At the DD-r²SCANH level, AuScS2 (R-3m) (on the lattice of AuAlS2) shows a calculated energy gap of 1.56 eV.